Relaxed structures from a DFT study of these cases:
- a 2-atom Mn cluster on bare wurtzite ZnO(10-10)
- a single Mn adatom on bare wurtzite ZnO(10-10)
- a 3-atom Mn cluster on bare wurtzite ZnO(10-10)
- a 4-atom Mn cluster on bare wurtzite ZnO(10-10)
- a 5-atom Mn cluster on bare wurtzite ZnO(10-10)
- a 6-atom Mn cluster on bare wurtzite ZnO(10-10)

They can include metastable forms and reference structures, such as a clean host or a free molecule. Learned potentials proposed many of the starting structures, and made any amorphous part.

A slab (Mn5O64Zn64, net moment 4.5 μB), relaxed in PBEsol with the first 64 atoms held:
133
Lattice="12.9027 0 0 0 10.3924 0 0 0 27.8" pbc="T T F"
O 1.607 1.972 2
O 4.833 1.972 2
O 8.059 1.972 2
O 11.284 1.972 2
O 1.607 7.168 2
O 4.833 7.168 2
O 8.059 7.168 2
O 11.284 7.168 2
Zn 1.607 0.163 2.344
Zn 4.833 0.163 2.344
Zn 8.059 0.163 2.344
Zn 11.284 0.163 2.344
Zn 1.607 5.359 2.344
Zn 4.833 5.359 2.344
Zn 8.059 5.359 2.344
Zn 11.284 5.359 2.344
Zn 3.22 2.578 2.815
Zn 6.446 2.578 2.815
Zn 9.671 2.578 2.815
Zn 12.897 2.578 2.815
Zn 3.22 7.774 2.815
Zn 6.446 7.774 2.815
Zn 9.671 7.774 2.815
Zn 12.897 7.774 2.815
O 3.22 4.541 2.964
O 6.446 4.541 2.964
O 9.671 4.541 2.964
O 12.897 4.541 2.964
O 3.22 9.737 2.964
O 6.446 9.737 2.964
O 9.671 9.737 2.964
O 12.897 9.737 2.964
O 3.22 1.941 4.765
O 6.446 1.941 4.765
O 9.671 1.941 4.765
O 12.897 1.941 4.765
O 3.22 7.137 4.765
O 6.446 7.137 4.765
O 9.671 7.137 4.765
O 12.897 7.137 4.765
Zn 3.22 5.179 4.878
Zn 6.446 5.179 4.878
Zn 9.671 5.179 4.878
Zn 12.897 5.179 4.878
Zn 3.22 10.376 4.878
Zn 6.446 10.376 4.878
Zn 9.671 10.376 4.878
Zn 12.897 10.376 4.878
Zn 1.607 2.556 5.675
Zn 4.833 2.556 5.675
Zn 8.059 2.556 5.675
Zn 11.284 2.556 5.675
Zn 1.607 7.752 5.675
Zn 4.833 7.752 5.675
Zn 8.059 7.752 5.675
Zn 11.284 7.752 5.675
O 1.607 4.53 5.758
O 4.833 4.53 5.758
O 8.059 4.53 5.758
O 11.284 4.53 5.758
O 1.607 9.726 5.758
O 4.833 9.726 5.758
O 8.059 9.726 5.758
O 11.284 9.726 5.758
O 8.061 1.925 7.577
O 11.282 1.925 7.577
O 1.595 1.96 7.581
O 4.845 1.96 7.581
Zn 1.59 5.178 7.615
Zn 4.85 5.178 7.615
Zn 8.07 5.171 7.633
Zn 11.273 5.171 7.633
O 1.602 7.139 7.564
O 4.838 7.139 7.564
O 8.034 7.148 7.599
O 11.309 7.148 7.599
Zn 1.552 10.379 7.593
Zn 4.888 10.379 7.593
Zn 8.063 10.334 7.655
Zn 11.28 10.334 7.655
Zn 3.22 2.609 8.409
O 3.22 9.757 8.414
Zn 6.466 2.576 8.469
Zn 9.671 2.582 8.458
Zn 12.876 2.576 8.469
Zn 0.034 7.795 8.511
Zn 3.22 7.784 8.46
Zn 6.406 7.795 8.511
Zn 9.671 7.767 8.467
O 6.442 4.545 8.583
O 9.671 4.549 8.593
O 12.9 4.545 8.583
O 3.22 4.562 8.571
O 9.671 9.732 8.603
O 0.01 9.763 8.62
O 6.43 9.763 8.62
Zn 3.22 10.381 10.196
O 3.22 7.252 10.328
O 0.001 1.916 10.415
O 6.439 1.915 10.415
O 9.671 1.934 10.392
O 3.22 1.961 10.364
Zn 3.22 5.326 10.363
Zn 6.551 5.256 10.432
Zn 12.792 5.256 10.432
O 9.671 7.137 10.415
O 0.052 7.207 10.443
O 6.388 7.206 10.443
Zn 9.671 5.169 10.547
Zn 9.671 10.358 10.55
Zn 0.033 10.32 10.555
Zn 6.407 10.32 10.555
Zn 1.602 2.712 10.998
Zn 4.838 2.712 10.998
Zn 8.062 2.757 10.996
Zn 11.28 2.757 10.996
Zn 8.055 7.973 11.009
Zn 11.287 7.973 11.009
O 1.578 4.578 11.319
O 4.862 4.578 11.319
O 8.045 4.566 11.386
O 11.298 4.566 11.386
O 1.746 9.786 11.412
O 4.694 9.786 11.412
O 8.034 9.785 11.392
O 11.308 9.785 11.392
Zn 1.627 7.695 11.541
Zn 4.813 7.694 11.541
Mn 3.22 9.428 12.624
Mn 1.913 5.462 12.941
Mn 4.527 5.462 12.941
Mn 3.22 7.361 13.796
Mn 3.22 5.188 14.825

A slab (Mn5O64Zn64, net moment 4.5 μB), relaxed in rev-vdW-DF2 with the first 64 atoms held:
133
Lattice="12.9027 0 0 0 10.3924 0 0 0 27.8" pbc="T T F"
O 1.607 1.972 2
O 4.833 1.972 2
O 8.059 1.972 2
O 11.284 1.972 2
O 1.607 7.168 2
O 4.833 7.168 2
O 8.059 7.168 2
O 11.284 7.168 2
Zn 1.607 0.163 2.344
Zn 4.833 0.163 2.344
Zn 8.059 0.163 2.344
Zn 11.284 0.163 2.344
Zn 1.607 5.359 2.344
Zn 4.833 5.359 2.344
Zn 8.059 5.359 2.344
Zn 11.284 5.359 2.344
Zn 3.22 2.578 2.815
Zn 6.446 2.578 2.815
Zn 9.671 2.578 2.815
Zn 12.897 2.578 2.815
Zn 3.22 7.774 2.815
Zn 6.446 7.774 2.815
Zn 9.671 7.774 2.815
Zn 12.897 7.774 2.815
O 3.22 4.541 2.964
O 6.446 4.541 2.964
O 9.671 4.541 2.964
O 12.897 4.541 2.964
O 3.22 9.737 2.964
O 6.446 9.737 2.964
O 9.671 9.737 2.964
O 12.897 9.737 2.964
O 3.22 1.941 4.765
O 6.446 1.941 4.765
O 9.671 1.941 4.765
O 12.897 1.941 4.765
O 3.22 7.137 4.765
O 6.446 7.137 4.765
O 9.671 7.137 4.765
O 12.897 7.137 4.765
Zn 3.22 5.179 4.878
Zn 6.446 5.179 4.878
Zn 9.671 5.179 4.878
Zn 12.897 5.179 4.878
Zn 3.22 10.376 4.878
Zn 6.446 10.376 4.878
Zn 9.671 10.376 4.878
Zn 12.897 10.376 4.878
Zn 1.607 2.556 5.675
Zn 4.833 2.556 5.675
Zn 8.059 2.556 5.675
Zn 11.284 2.556 5.675
Zn 1.607 7.752 5.675
Zn 4.833 7.752 5.675
Zn 8.059 7.752 5.675
Zn 11.284 7.752 5.675
O 1.607 4.53 5.758
O 4.833 4.53 5.758
O 8.059 4.53 5.758
O 11.284 4.53 5.758
O 1.607 9.726 5.758
O 4.833 9.726 5.758
O 8.059 9.726 5.758
O 11.284 9.726 5.758
O 8.059 1.928 7.599
O 11.284 1.928 7.599
O 1.594 1.956 7.595
O 4.846 1.956 7.595
Zn 1.588 5.162 7.64
Zn 4.852 5.162 7.641
O 1.597 7.133 7.578
O 4.843 7.133 7.578
O 8.035 7.148 7.618
O 11.307 7.148 7.618
Zn 1.55 10.364 7.621
Zn 4.89 10.364 7.621
Zn 8.069 5.16 7.663
Zn 11.274 5.16 7.663
Zn 8.061 10.325 7.686
Zn 11.282 10.325 7.685
Zn 3.22 2.575 8.479
Zn 6.459 2.553 8.537
Zn 9.671 2.568 8.52
Zn 12.883 2.553 8.537
Zn 3.22 7.755 8.51
Zn 9.671 7.753 8.531
O 3.22 9.742 8.458
O 3.22 4.545 8.609
O 6.442 4.538 8.638
O 12.901 4.538 8.639
Zn 0.034 7.779 8.572
Zn 6.406 7.779 8.571
O 9.671 4.549 8.654
O 9.671 9.732 8.658
O 0.01 9.76 8.678
O 6.43 9.76 8.679
Zn 3.22 10.3 10.277
O 3.22 1.921 10.424
Zn 3.22 5.297 10.419
O 3.22 7.231 10.385
O 0.01 1.912 10.491
O 6.43 1.912 10.491
O 9.671 1.935 10.469
Zn 6.525 5.231 10.51
Zn 12.817 5.231 10.511
O 9.671 7.135 10.491
O 0.064 7.194 10.511
O 6.377 7.194 10.51
Zn 9.671 5.156 10.634
Zn 0.048 10.301 10.648
Zn 6.392 10.301 10.648
Zn 9.671 10.344 10.628
Zn 8.055 2.73 11.144
Zn 11.288 2.729 11.144
Zn 1.623 2.652 11.179
Zn 4.817 2.651 11.18
Zn 8.042 7.938 11.154
Zn 11.3 7.939 11.154
O 1.605 4.555 11.436
O 4.834 4.554 11.434
O 8.033 4.563 11.495
O 11.31 4.563 11.495
O 1.758 9.773 11.528
O 4.681 9.773 11.529
O 8.032 9.773 11.498
O 11.31 9.773 11.498
Zn 4.79 7.695 11.649
Zn 1.65 7.696 11.65
Mn 3.22 9.608 12.888
Mn 1.849 5.4 13.12
Mn 4.592 5.397 13.12
Mn 3.225 7.303 13.784
Mn 3.22 4.827 15.004

A slab (Mn6O64Zn64), relaxed in r2SCAN+rVV10 with the first 64 atoms held:
134
Lattice="12.9027 0 0 0 10.3924 0 0 0 27.8" pbc="T T F"
O 1.607 1.972 2
O 4.833 1.972 2
O 8.059 1.972 2
O 11.284 1.972 2
O 1.607 7.168 2
O 4.833 7.168 2
O 8.059 7.168 2
O 11.284 7.168 2
Zn 1.607 0.163 2.344
Zn 4.833 0.163 2.344
Zn 8.059 0.163 2.344
Zn 11.284 0.163 2.344
Zn 1.607 5.359 2.344
Zn 4.833 5.359 2.344
Zn 8.059 5.359 2.344
Zn 11.284 5.359 2.344
Zn 3.22 2.578 2.815
Zn 6.446 2.578 2.815
Zn 9.671 2.578 2.815
Zn 12.897 2.578 2.815
Zn 3.22 7.774 2.815
Zn 6.446 7.774 2.815
Zn 9.671 7.774 2.815
Zn 12.897 7.774 2.815
O 3.22 4.541 2.964
O 6.446 4.541 2.964
O 9.671 4.541 2.964
O 12.897 4.541 2.964
O 3.22 9.737 2.964
O 6.446 9.737 2.964
O 9.671 9.737 2.964
O 12.897 9.737 2.964
O 3.22 1.941 4.765
O 6.446 1.941 4.765
O 9.671 1.941 4.765
O 12.897 1.941 4.765
O 3.22 7.137 4.765
O 6.446 7.137 4.765
O 9.671 7.137 4.765
O 12.897 7.137 4.765
Zn 3.22 5.179 4.878
Zn 6.446 5.179 4.878
Zn 9.671 5.179 4.878
Zn 12.897 5.179 4.878
Zn 3.22 10.376 4.878
Zn 6.446 10.376 4.878
Zn 9.671 10.376 4.878
Zn 12.897 10.376 4.878
Zn 1.607 2.556 5.675
Zn 4.833 2.556 5.675
Zn 8.059 2.556 5.675
Zn 11.284 2.556 5.675
Zn 1.607 7.752 5.675
Zn 4.833 7.752 5.675
Zn 8.059 7.752 5.675
Zn 11.284 7.752 5.675
O 1.607 4.53 5.758
O 4.833 4.53 5.758
O 8.059 4.53 5.758
O 11.284 4.53 5.758
O 1.607 9.726 5.758
O 4.833 9.726 5.758
O 8.059 9.726 5.758
O 11.284 9.726 5.758
O 1.606 1.926 7.542
O 1.591 7.133 7.548
O 4.838 7.133 7.549
O 8.057 1.943 7.578
O 11.3 1.945 7.574
O 4.829 1.96 7.572
Zn 1.602 5.178 7.614
Zn 4.835 5.173 7.627
Zn 8.069 5.179 7.645
Zn 11.277 5.172 7.63
O 11.299 7.135 7.571
O 8.062 7.151 7.592
Zn 1.593 10.348 7.611
Zn 8.065 10.346 7.64
Zn 4.854 10.378 7.606
Zn 11.261 10.354 7.628
Zn 0.033 2.54 8.501
Zn 3.181 2.565 8.469
Zn 6.442 2.589 8.452
Zn 9.686 2.561 8.462
O 3.218 4.53 8.549
O 12.897 4.515 8.541
Zn 0.009 7.76 8.549
Zn 3.206 7.761 8.463
Zn 6.417 7.775 8.492
Zn 9.71 7.786 8.505
O 3.236 9.734 8.477
O 12.887 9.728 8.495
O 9.68 4.533 8.593
O 6.439 4.554 8.591
O 6.436 9.751 8.56
O 9.663 9.755 8.575
O 3.196 1.928 10.342
O 3.219 7.127 10.29
Zn 3.209 10.345 10.313
O 0.05 1.92 10.385
O 9.687 1.928 10.398
O 6.427 1.959 10.394
Zn 0.06 5.164 10.375
Zn 3.145 5.186 10.39
O 0.059 7.112 10.397
O 6.387 7.184 10.407
O 9.695 7.165 10.399
Zn 12.817 10.315 10.378
Zn 6.478 5.228 10.476
Zn 9.657 5.221 10.487
Zn 9.697 10.304 10.546
Zn 6.471 10.359 10.453
Zn 4.777 2.697 11
Zn 11.338 2.664 10.997
Zn 8.071 2.751 10.98
Zn 8.058 7.94 10.999
O 1.588 9.667 11.161
O 8.057 4.568 11.348
O 11.309 9.685 11.33
O 4.813 9.772 11.337
O 8.035 9.769 11.35
O 1.608 4.379 11.36
O 11.314 4.527 11.404
O 4.814 4.553 11.42
Zn 4.735 7.72 11.411
Zn 1.647 7.684 11.532
Zn 11.351 7.794 11.459
Zn 1.638 2.37 11.609
Mn 1.733 0.029 12.949
Mn 4.466 5.652 13.021
Mn 11.737 5.673 12.972
Mn 1.574 5.381 13.05
Mn 4.271 9.659 13.182
Mn 2.861 7.549 13.906

A slab (Mn6O64Zn64), relaxed in r2SCAN+rVV10 with the first 64 atoms held:
134
Lattice="12.9027 0 0 0 10.3924 0 0 0 27.8" pbc="T T F"
O 1.607 1.972 2
O 4.833 1.972 2
O 8.059 1.972 2
O 11.284 1.972 2
O 1.607 7.168 2
O 4.833 7.168 2
O 8.059 7.168 2
O 11.284 7.168 2
Zn 1.607 0.163 2.344
Zn 4.833 0.163 2.344
Zn 8.059 0.163 2.344
Zn 11.284 0.163 2.344
Zn 1.607 5.359 2.344
Zn 4.833 5.359 2.344
Zn 8.059 5.359 2.344
Zn 11.284 5.359 2.344
Zn 3.22 2.578 2.815
Zn 6.446 2.578 2.815
Zn 9.671 2.578 2.815
Zn 12.897 2.578 2.815
Zn 3.22 7.774 2.815
Zn 6.446 7.774 2.815
Zn 9.671 7.774 2.815
Zn 12.897 7.774 2.815
O 3.22 4.541 2.964
O 6.446 4.541 2.964
O 9.671 4.541 2.964
O 12.897 4.541 2.964
O 3.22 9.737 2.964
O 6.446 9.737 2.964
O 9.671 9.737 2.964
O 12.897 9.737 2.964
O 3.22 1.941 4.765
O 6.446 1.941 4.765
O 9.671 1.941 4.765
O 12.897 1.941 4.765
O 3.22 7.137 4.765
O 6.446 7.137 4.765
O 9.671 7.137 4.765
O 12.897 7.137 4.765
Zn 3.22 5.179 4.878
Zn 6.446 5.179 4.878
Zn 9.671 5.179 4.878
Zn 12.897 5.179 4.878
Zn 3.22 10.376 4.878
Zn 6.446 10.376 4.878
Zn 9.671 10.376 4.878
Zn 12.897 10.376 4.878
Zn 1.607 2.556 5.675
Zn 4.833 2.556 5.675
Zn 8.059 2.556 5.675
Zn 11.284 2.556 5.675
Zn 1.607 7.752 5.675
Zn 4.833 7.752 5.675
Zn 8.059 7.752 5.675
Zn 11.284 7.752 5.675
O 1.607 4.53 5.758
O 4.833 4.53 5.758
O 8.059 4.53 5.758
O 11.284 4.53 5.758
O 1.607 9.726 5.758
O 4.833 9.726 5.758
O 8.059 9.726 5.758
O 11.284 9.726 5.758
O 1.592 1.932 7.539
O 11.284 1.934 7.543
O 4.829 1.949 7.58
O 8.086 1.946 7.585
Zn 1.614 5.191 7.594
Zn 4.87 5.173 7.612
Zn 8.046 5.173 7.637
Zn 11.244 5.163 7.612
O 4.849 7.142 7.566
O 8.057 7.149 7.593
O 11.267 7.13 7.551
O 1.613 7.156 7.571
Zn 1.592 10.364 7.619
Zn 4.848 10.364 7.636
Zn 8.069 10.355 7.646
Zn 11.277 10.365 7.621
Zn 3.174 2.544 8.468
Zn 6.462 2.558 8.463
Zn 9.724 2.562 8.521
Zn 12.888 2.564 8.484
O 3.237 4.52 8.48
O 12.895 4.537 8.456
Zn 3.244 7.803 8.454
Zn 6.436 7.795 8.515
Zn 9.695 7.762 8.525
Zn 12.864 7.757 8.466
O 12.892 9.721 8.549
O 3.206 9.764 8.545
O 6.436 4.534 8.594
O 9.654 4.536 8.555
O 9.69 9.734 8.569
O 6.451 9.761 8.575
O 12.899 1.935 10.306
Zn 12.868 5.143 10.289
Zn 3.211 5.193 10.282
O 12.872 7.12 10.337
O 3.231 7.151 10.339
O 6.445 1.944 10.407
O 9.763 1.93 10.414
O 3.147 1.964 10.38
Zn 9.621 5.177 10.448
O 9.72 7.144 10.419
O 6.422 7.16 10.419
Zn 3.265 10.37 10.434
Zn 12.846 10.379 10.388
Zn 6.488 5.204 10.484
Zn 6.436 10.326 10.541
Zn 9.692 10.342 10.468
Zn 4.793 2.676 10.973
Zn 8.125 2.701 10.992
Zn 1.584 7.837 11.015
Zn 8.083 7.935 11.007
O 11.278 4.497 11.248
O 1.618 4.557 11.187
O 4.803 9.72 11.328
O 8.088 9.765 11.34
O 8.048 4.527 11.351
O 4.788 4.553 11.383
Zn 4.808 7.833 11.419
O 11.307 9.614 11.41
O 1.601 9.713 11.369
Zn 1.52 2.518 11.467
Zn 11.361 2.514 11.555
Zn 11.33 7.62 11.587
Mn 4.236 5.628 12.939
Mn 1.458 0.343 13.047
Mn 11.489 0.304 13.034
Mn 11.721 5.325 12.963
Mn 1.47 4.679 13.133
Mn 0.042 2.423 13.832

A slab (Mn6O64Zn64, net moment 2 μB), relaxed in r2SCAN+rVV10 with the first 64 atoms held:
134
Lattice="12.9027 0 0 0 10.3924 0 0 0 27.8" pbc="T T F"
O 1.607 1.972 2
O 4.833 1.972 2
O 8.059 1.972 2
O 11.284 1.972 2
O 1.607 7.168 2
O 4.833 7.168 2
O 8.059 7.168 2
O 11.284 7.168 2
Zn 1.607 0.163 2.344
Zn 4.833 0.163 2.344
Zn 8.059 0.163 2.344
Zn 11.284 0.163 2.344
Zn 1.607 5.359 2.344
Zn 4.833 5.359 2.344
Zn 8.059 5.359 2.344
Zn 11.284 5.359 2.344
Zn 3.22 2.578 2.815
Zn 6.446 2.578 2.815
Zn 9.671 2.578 2.815
Zn 12.897 2.578 2.815
Zn 3.22 7.774 2.815
Zn 6.446 7.774 2.815
Zn 9.671 7.774 2.815
Zn 12.897 7.774 2.815
O 3.22 4.541 2.964
O 6.446 4.541 2.964
O 9.671 4.541 2.964
O 12.897 4.541 2.964
O 3.22 9.737 2.964
O 6.446 9.737 2.964
O 9.671 9.737 2.964
O 12.897 9.737 2.964
O 3.22 1.941 4.765
O 6.446 1.941 4.765
O 9.671 1.941 4.765
O 12.897 1.941 4.765
O 3.22 7.137 4.765
O 6.446 7.137 4.765
O 9.671 7.137 4.765
O 12.897 7.137 4.765
Zn 3.22 5.179 4.878
Zn 6.446 5.179 4.878
Zn 9.671 5.179 4.878
Zn 12.897 5.179 4.878
Zn 3.22 10.376 4.878
Zn 6.446 10.376 4.878
Zn 9.671 10.376 4.878
Zn 12.897 10.376 4.878
Zn 1.607 2.556 5.675
Zn 4.833 2.556 5.675
Zn 8.059 2.556 5.675
Zn 11.284 2.556 5.675
Zn 1.607 7.752 5.675
Zn 4.833 7.752 5.675
Zn 8.059 7.752 5.675
Zn 11.284 7.752 5.675
O 1.607 4.53 5.758
O 4.833 4.53 5.758
O 8.059 4.53 5.758
O 11.284 4.53 5.758
O 1.607 9.726 5.758
O 4.833 9.726 5.758
O 8.059 9.726 5.758
O 11.284 9.726 5.758
O 8.059 1.933 7.539
O 8.059 7.133 7.549
O 1.61 1.945 7.587
O 4.811 1.942 7.553
O 11.308 1.943 7.553
Zn 4.798 5.17 7.62
Zn 8.059 5.175 7.588
Zn 11.32 5.17 7.62
O 1.607 7.138 7.609
O 4.825 7.14 7.574
O 11.292 7.141 7.575
Zn 4.781 10.37 7.611
Zn 8.058 10.366 7.6
Zn 11.336 10.37 7.611
Zn 1.608 5.148 7.681
Zn 1.606 10.355 7.661
Zn 6.444 2.58 8.432
Zn 9.674 2.582 8.431
Zn 3.236 2.597 8.489
Zn 12.886 2.598 8.485
O 6.447 4.547 8.492
O 9.671 4.549 8.494
Zn 6.465 7.747 8.471
Zn 9.653 7.746 8.472
Zn 3.234 7.758 8.507
Zn 12.883 7.759 8.508
O 6.418 9.708 8.464
O 9.698 9.708 8.463
O 3.238 4.569 8.643
O 12.88 4.57 8.643
O 3.224 9.733 8.63
O 12.892 9.734 8.631
O 6.431 1.937 10.266
O 9.69 1.938 10.264
Zn 6.498 5.172 10.319
Zn 9.621 5.175 10.322
Zn 6.446 10.375 10.271
Zn 9.667 10.374 10.27
O 3.23 1.975 10.393
O 12.901 1.974 10.387
O 6.491 7.131 10.37
O 9.63 7.134 10.372
Zn 0.02 0.01 10.536
Zn 3.19 0.011 10.532
O 3.3 7.146 10.47
O 12.815 7.149 10.472
Zn 3.321 5.146 10.603
Zn 12.799 5.148 10.602
Zn 1.612 2.804 11.001
Zn 1.607 7.882 11.006
Zn 4.933 7.941 11.104
Zn 11.183 7.951 11.109
O 8.056 9.674 11.112
Zn 8.059 2.28 11.323
O 1.608 4.63 11.339
Zn 4.831 2.536 11.376
Zn 11.3 2.541 11.357
O 8.06 4.486 11.416
O 1.607 9.713 11.36
O 5.031 4.517 11.458
O 11.089 4.518 11.457
Zn 8.059 7.655 11.513
O 4.9 9.825 11.472
O 11.21 9.836 11.479
Mn 10.531 0.65 12.942
Mn 9.606 3.939 12.851
Mn 6.519 3.967 12.855
Mn 5.557 0.615 12.955
Mn 8.047 9.795 13.073
Mn 8.04 1.897 13.876

A slab (Mn6O64Zn64, net moment 9.9 μB), relaxed in r2SCAN+rVV10 with the first 64 atoms held:
134
Lattice="12.9027 0 0 0 10.3924 0 0 0 27.8" pbc="T T F"
O 1.607 1.972 2
O 4.833 1.972 2
O 8.059 1.972 2
O 11.284 1.972 2
O 1.607 7.168 2
O 4.833 7.168 2
O 8.059 7.168 2
O 11.284 7.168 2
Zn 1.607 0.163 2.344
Zn 4.833 0.163 2.344
Zn 8.059 0.163 2.344
Zn 11.284 0.163 2.344
Zn 1.607 5.359 2.344
Zn 4.833 5.359 2.344
Zn 8.059 5.359 2.344
Zn 11.284 5.359 2.344
Zn 3.22 2.578 2.815
Zn 6.446 2.578 2.815
Zn 9.671 2.578 2.815
Zn 12.897 2.578 2.815
Zn 3.22 7.774 2.815
Zn 6.446 7.774 2.815
Zn 9.671 7.774 2.815
Zn 12.897 7.774 2.815
O 3.22 4.541 2.964
O 6.446 4.541 2.964
O 9.671 4.541 2.964
O 12.897 4.541 2.964
O 3.22 9.737 2.964
O 6.446 9.737 2.964
O 9.671 9.737 2.964
O 12.897 9.737 2.964
O 3.22 1.941 4.765
O 6.446 1.941 4.765
O 9.671 1.941 4.765
O 12.897 1.941 4.765
O 3.22 7.137 4.765
O 6.446 7.137 4.765
O 9.671 7.137 4.765
O 12.897 7.137 4.765
Zn 3.22 5.179 4.878
Zn 6.446 5.179 4.878
Zn 9.671 5.179 4.878
Zn 12.897 5.179 4.878
Zn 3.22 10.376 4.878
Zn 6.446 10.376 4.878
Zn 9.671 10.376 4.878
Zn 12.897 10.376 4.878
Zn 1.607 2.556 5.675
Zn 4.833 2.556 5.675
Zn 8.059 2.556 5.675
Zn 11.284 2.556 5.675
Zn 1.607 7.752 5.675
Zn 4.833 7.752 5.675
Zn 8.059 7.752 5.675
Zn 11.284 7.752 5.675
O 1.607 4.53 5.758
O 4.833 4.53 5.758
O 8.059 4.53 5.758
O 11.284 4.53 5.758
O 1.607 9.726 5.758
O 4.833 9.726 5.758
O 8.059 9.726 5.758
O 11.284 9.726 5.758
O 8.063 7.106 7.539
Zn 8.064 0.029 7.551
O 1.618 1.937 7.595
O 4.823 1.948 7.568
O 8.065 1.981 7.555
O 11.304 1.95 7.567
Zn 8.061 5.148 7.613
Zn 4.787 5.168 7.618
Zn 11.329 5.175 7.616
O 1.605 7.144 7.617
O 4.812 7.137 7.573
O 11.296 7.145 7.577
Zn 4.767 10.371 7.604
Zn 11.334 10.372 7.613
Zn 1.611 5.154 7.668
Zn 1.604 10.342 7.676
Zn 6.44 2.626 8.438
Zn 9.687 2.626 8.441
O 6.448 9.686 8.378
O 9.664 9.703 8.425
Zn 3.237 2.587 8.504
Zn 12.9 2.598 8.482
O 6.425 4.586 8.545
O 9.695 4.588 8.548
Zn 6.467 7.714 8.452
Zn 9.646 7.73 8.462
Zn 3.231 7.766 8.515
Zn 12.882 7.768 8.514
O 3.228 4.561 8.648
O 12.89 4.57 8.642
O 3.234 9.74 8.654
O 12.875 9.743 8.655
Zn 6.517 10.309 10.146
Zn 9.518 10.313 10.205
O 6.511 1.895 10.258
O 9.642 1.9 10.263
O 0.012 1.964 10.397
O 3.254 1.959 10.425
Zn 6.417 5.289 10.375
Zn 9.7 5.312 10.37
O 6.48 7.252 10.377
O 9.628 7.275 10.393
O 3.304 7.169 10.492
O 12.802 7.182 10.495
Zn 12.875 0.003 10.577
Zn 3.283 5.166 10.586
Zn 12.846 5.177 10.579
Zn 3.237 10.386 10.587
Zn 1.632 2.791 11.014
Zn 1.606 7.902 11.024
Zn 4.909 8.059 11.09
Zn 11.204 8.082 11.096
O 8.066 4.604 11.241
Zn 4.905 2.421 11.315
Zn 11.278 2.475 11.257
Zn 8.077 2.621 11.264
O 11.171 4.499 11.444
O 1.608 4.616 11.366
O 1.6 9.737 11.361
O 5.041 9.935 11.45
O 4.949 4.481 11.459
O 8.014 9.896 11.473
O 11.061 9.96 11.482
Zn 8.037 7.806 11.718
Mn 6.616 0.676 12.608
Mn 9.746 0.785 12.662
Mn 5.91 3.921 13.092
Mn 10.199 3.876 13.062
Mn 8.065 5.536 13.075
Mn 8.069 2.611 14.02

A slab (Mn6O64Zn64, net moment 10 μB), relaxed in r2SCAN+rVV10 with the first 64 atoms held:
134
Lattice="12.9027 0 0 0 10.3924 0 0 0 27.8" pbc="T T F"
O 1.607 1.972 2
O 4.833 1.972 2
O 8.059 1.972 2
O 11.284 1.972 2
O 1.607 7.168 2
O 4.833 7.168 2
O 8.059 7.168 2
O 11.284 7.168 2
Zn 1.607 0.163 2.344
Zn 4.833 0.163 2.344
Zn 8.059 0.163 2.344
Zn 11.284 0.163 2.344
Zn 1.607 5.359 2.344
Zn 4.833 5.359 2.344
Zn 8.059 5.359 2.344
Zn 11.284 5.359 2.344
Zn 3.22 2.578 2.815
Zn 6.446 2.578 2.815
Zn 9.671 2.578 2.815
Zn 12.897 2.578 2.815
Zn 3.22 7.774 2.815
Zn 6.446 7.774 2.815
Zn 9.671 7.774 2.815
Zn 12.897 7.774 2.815
O 3.22 4.541 2.964
O 6.446 4.541 2.964
O 9.671 4.541 2.964
O 12.897 4.541 2.964
O 3.22 9.737 2.964
O 6.446 9.737 2.964
O 9.671 9.737 2.964
O 12.897 9.737 2.964
O 3.22 1.941 4.765
O 6.446 1.941 4.765
O 9.671 1.941 4.765
O 12.897 1.941 4.765
O 3.22 7.137 4.765
O 6.446 7.137 4.765
O 9.671 7.137 4.765
O 12.897 7.137 4.765
Zn 3.22 5.179 4.878
Zn 6.446 5.179 4.878
Zn 9.671 5.179 4.878
Zn 12.897 5.179 4.878
Zn 3.22 10.376 4.878
Zn 6.446 10.376 4.878
Zn 9.671 10.376 4.878
Zn 12.897 10.376 4.878
Zn 1.607 2.556 5.675
Zn 4.833 2.556 5.675
Zn 8.059 2.556 5.675
Zn 11.284 2.556 5.675
Zn 1.607 7.752 5.675
Zn 4.833 7.752 5.675
Zn 8.059 7.752 5.675
Zn 11.284 7.752 5.675
O 1.607 4.53 5.758
O 4.833 4.53 5.758
O 8.059 4.53 5.758
O 11.284 4.53 5.758
O 1.607 9.726 5.758
O 4.833 9.726 5.758
O 8.059 9.726 5.758
O 11.284 9.726 5.758
O 4.827 1.911 7.54
O 8.084 1.937 7.569
O 11.289 1.948 7.615
O 1.6 1.953 7.577
Zn 1.567 5.175 7.618
Zn 4.823 5.218 7.557
Zn 8.133 5.174 7.601
O 1.584 7.146 7.564
O 8.066 7.143 7.568
O 11.267 7.132 7.591
O 4.822 7.171 7.553
Zn 4.828 10.345 7.613
Zn 1.564 10.375 7.616
Zn 8.105 10.361 7.618
Zn 11.29 5.146 7.676
Zn 11.277 10.351 7.668
Zn 6.428 2.512 8.449
O 6.451 4.483 8.361
Zn 3.201 7.816 8.442
Zn 6.446 7.814 8.439
Zn 3.247 2.544 8.467
Zn 0.011 2.573 8.513
Zn 9.661 2.567 8.516
O 3.227 4.517 8.454
Zn 9.651 7.78 8.509
Zn 12.889 7.797 8.473
O 3.195 9.78 8.545
O 6.465 9.774 8.536
O 0.001 9.769 8.638
O 9.663 9.754 8.649
O 0.02 4.547 8.653
O 9.664 4.542 8.654
Zn 6.419 5.107 10.128
Zn 3.393 5.124 10.247
O 3.225 7.1 10.267
O 6.367 7.084 10.259
Zn 3.189 0.111 10.367
Zn 6.478 0.071 10.37
O 6.427 2.03 10.367
O 3.263 2.074 10.394
O 9.628 7.152 10.429
O 12.863 7.161 10.382
O 0.089 1.992 10.493
O 9.591 1.966 10.49
Zn 0.017 5.201 10.572
Zn 9.662 5.185 10.592
Zn 0.036 10.383 10.573
Zn 9.603 10.356 10.587
Zn 11.282 2.706 11.024
Zn 11.249 7.988 11.014
Zn 1.691 2.882 11.101
Zn 7.984 2.859 11.089
Zn 1.585 7.703 11.242
O 4.825 9.787 11.23
Zn 7.97 7.59 11.323
Zn 4.791 7.803 11.271
O 11.3 4.539 11.364
O 4.924 4.64 11.42
O 7.868 4.734 11.447
O 1.71 9.715 11.442
O 11.281 9.813 11.366
O 1.821 4.759 11.501
O 7.941 9.658 11.46
Zn 4.869 2.586 11.693
Mn 6.168 5.84 12.595
Mn 2.99 6.03 12.722
Mn 4.805 0.319 13.06
Mn 2.643 9.072 13.082
Mn 6.969 9.118 13.088
Mn 4.784 7.805 14.009
